DFT results

orthorhombic FeCoB2 [Pmc2_1, #26] by WC => net moment 0.25 μB per atom
orthorhombic PdFe2 [Fmmm, #69], constrained to the MnFe2 lattice by AM05 => net moment 1.57 μB per atom